At the ωB97X-D3(BJ) level, gaseous SiCl2BrI⁺ (doublet, cation of: bromodichloroiodosilane) shows a ∠Cl–Si–I of 112 deg.
According to HSE06 ΔSCF on r²SCAN+rVV10 geometries, an O atom (bonded to Ru; one of 2 alike) of intact adsorbed RuO4 on H-capped Si(111) with H bonded 1:1 to the top-layer Si atoms (adsorbed at a surface density of 0.87 × 10¹⁴ per cm²) (remark: its lab check passed, but had no case like this; at best metastable, as a reacted form is lower; a bond of the surface opens; less sure, as electrons probably drifted into a level that the hole pulls down) has an E_B(O 1s) (adsorbate-free surface E_vac = 0, calibrated to one experimental line) of 535.01 eV.